Crystal, Symmetry, System, Functional, Remark, Result
O3-NaCoO2, R-3m, +2% uniaxial strain along [1-100], PET-MAD-S 1.6+D3(BJ) (machine-learned potential), -, "energy relative to the unstrained structure 3.201 meV per atom; uniaxial stress (+ tensile, − compressive) 5.709 GPa"
hcp Ir, P63/mmc, -1% biaxial strain in the (0001) plane, PET-MAD-S 1.6 (machine-learned potential), without LO-TO splitting, highest optical phonon frequency at Γ 204 cm-1